formula; symmetry; functional; distance from mercury to the closest atom in its first coordination shell [Å]; longest Hg–neighbour distance in the first coordination sphere [Å]
Hg3Zn5S8; #6; DFT (LDA); 2.487; 2.510